First-principles data

α-cristobalite SiO2(101) with 4.9 single silanols per nm², Cl atom (bonded to Ga; accepting 2 H bonds from O) of intact adsorbed GaMe2Cl, coverage 0.61 per nm² / r²SCAN ΔSCF on r²SCAN+rVV10 geometries (remark: its lab check passed, but had no case like this) / Cl 2p3/2 core ionization energy (relative to the vacuum level of the surface with no adsorbate, calibrated using one experimental peak) 204.29 eV
hexagonal GaN, vacancy–Si defect pair (V_Ga–Si_Ga), charge -1, C1 symmetry, atom: the defect's Si, with 4 N as neighbours / r²SCAN (remark: the defect has a further local mode, which wasn't calculated) / single-atom spring constant k_max along the stiffest direction with all other atoms clamped 38.9 eV/Å² / second-largest eigenvalue of the single-atom Hessian (all other atoms frozen) 27.7 eV/Å² / self-force constant along the softest principal axis with the rest of the lattice frozen 25.6 eV/Å²
periclase (MgO), Ga–B defect pair (Ga_Mg–B_Mg), charge +2, atom: O with 1 B at 1.41 Å and 4 Mg at 2.18 to 2.24 Å, 1.4 Å from the defect / r²SCAN ΔSCF (remark: such values missed their lab check) / binding-energy shift of the O 1s photoemission peak from its position in the defect-free material 2.66 eV / O 1s initial-state CLS vs. defect-free bulk 2.51 eV / ΔE_B(O 1s) due to final-state effects (vs. the pristine host) 0.15 eV
non-crystalline In–Ga–Zn oxide with [In]:[Ga]:[Zn] = 2:3:1, O atom (bonded to 2 Ga and 2 Zn at 1.89 to 2.05 Å), no defects, quench #6 / LAK on r²SCAN geometries (remark: such values missed their lab check; a learned potential made the glass) / ¹⁷O quadrupolar coupling constant C_Q -1.52 MHz
C [Fd-3m], Ge on C's site next to a vacancy of C, charge +1, spin 1/2, about C2h symmetry, nucleus: C with 4 C at 1.53 to 1.55 Å, 2.44 Å from the atom with the most spin, mean of 4 alike / DD-PBE0 on HSE06 geometries / isotropic ¹³C hyperfine coupling constant 8.23 MHz / axial component b of the carbon-13 hyperfine tensor (A∥ = a + 2b) 2.62 MHz / Voronoi spin population of the atom 0.017 electrons
a 3-atom Mg cluster on bare monoclinic HfO2(-111), lowest form found, unreacted with the surface / rev-vdW-DF2 (remark: the same calculation in r2SCAN+rVV10 missed its lab check) / E_form per atom (vs. bulk metal) 0.45 eV / binding energy per atom relative to free atoms (positive = bound) 0.92 eV
β-Si₃N₄(0001) surface with 6.0 NH₂/nm² and 6.0 NH/nm², reaction N-H* + N-Sn(NMe2)3* → (N)2Sn(NMe2)2* + HNMe2 (later ligand exchange; following N-H* + Sn(NMe2)4 → N-Sn(NMe2)3* + HNMe2; the grafted Sn is bonded to one NH of the surface), simulation cell of area 1.50 nm² / HSE06-D3(BJ)//r²SCAN+rVV10 with a ωB97M-V cluster correction (remark: not checked against measurements; may be largely strain) / energy of reaction including desorption of the gaseous product 0.57 eV / reaction energy with the products still adsorbed 0.27 eV / gaseous product desorption energy 0.30 eV
gaseous Hf(CH3)3Cp / ωB97X-D3(BJ) / μ_tot 1.34 D